DFT results

[DFT-PBE] NiO(1 1 0) (space group No. 225), 4.5 Å film (remark: not the ground state; doubtful): density of states N(E) averaged over approximately E_F ± 0.2 eV = 0.645 states/eV per atom, spin polarisation of the electronic states near the Fermi level = -0.17 %, largest on-site spin moment = 0.203 μB